1. H3CO–Si–Si(O)–PH2 dimers at +1% strain: r²SCAN ΔSCF with a full core hole left-atom Si 2p core level shift 0.72 eV
2. +1.5%-strained surface of HO–Si–Si–H dimers: VASP (PBE, half hole) left-atom Si 2p core level shift 0.90 eV